crystal  symmetry  functional  result
Ag1 La1 Zr2  #99  r2SCAN  nearest neighbours (Zr–Ag) 2.97 Å; nearest neighbours (Zr–Zr) 3.12 Å; nearest neighbours (La–La) 3.33 Å
In2 La5 Sn2  #64  r2SCAN  nearest neighbours (Sn–Sn) 2.97 Å; nearest neighbours (La–Sn) 3.32 Å; nearest neighbours (La–In) 3.33 Å